Computed values

MgAl₂Se₄ (magnesium aluminum selenide) (No. 121) | r2SCAN+rVV10 | mean atomic volume: 25 Å3/atom
V₂Mn₂C₃ (vanadium manganese carbide) (No. 166) | r2SCAN meta-GGA | ρ: 6.17 g cm⁻³ | energy above the convex hull of competing phases: 44 meV per atom | cohesive energy per atom: 5.86 eV/atom | density of states at the Fermi level: 0.46 per eV per atom
Hf3Te5 (P-1) | r2SCAN+rVV10 | ρ: 8.51 g cm⁻³ | energy above the convex hull of competing phases: -3 meV per atom | cohesive energy per atom: 5.02 eV/atom | density of states at the Fermi level: 0.37 per eV per atom
LiLu(NO3)4 (P1) | derived from DFT (r2SCAN) | Eg (r2SCAN starting point of G0W0): 4.30 eV
Sc-Sn compound Sc₅Sn₃ (No. 193) | r2SCAN meta-GGA | incompressibility: 77 GPa
TiV₂O₄ (titanium vanadium oxide) (No. 74) | r2SCAN+U | ρ: 4.53 g cm⁻³ | energy above the convex hull of competing phases: 31 meV per atom
Co₂B₆O₁₂ClF₂N (No. 143) | r2SCAN+U+rVV10 | enthalpy of formation: -2.1 eV/atom
AgTh₂NaSb₂O₂ (No. 115) | r2SCAN meta-GGA | incompressibility: 85 GPa
Cu3AlAs2 (Pmm2) | r2SCAN+rVV10 | mean atomic volume: 16 Å3/atom
InTbSiO₅ (No. 15) | r2SCAN+rVV10 | mean atomic volume: 13 Å3/atom
Mg3CoNiAl (F-43m), double counting: fixed, bands: r2scan, kelvin: 600 | r2SCAN+DMFT at 600 K with a fixed double counting, paramagnetic | Eg (DMFT, paramagnetic): 0.0 eV | DMFT mass enhancement 1/Z: 1.30 | Sommerfeld coefficient γ per formula unit from DMFT: 15.4 mJ/(mol K²) | maximum persistent local moment μ_loc (one Cartesian component, paramagnetic DMFT): 0.30 μB | largest DMFT instantaneous local moment m_inst along the spin quantisation axis: 1.38 μB
ZnGa₂O₂ (zinc gallium oxide) (No. 11) | r2SCAN+rVV10 | enthalpy of formation: -1.4 eV/atom